Simulation summary

otherwise H-covered Si(001)-2×1 with rebonded SB steps, reaction SiH2Cl2(g) → SiHCl2* + H* (dissociative adsorption) at two neighbouring rebonded atoms at a step's foot (bare Ge and bare Ge), 4.73 nm² cell by r2SCAN+rVV10 => Si-Ge internuclear distance across the new bond in the optimized product structure 2.37 angstrom, H-Ge internuclear distance across the new bond in the optimized product structure 1.53 angstrom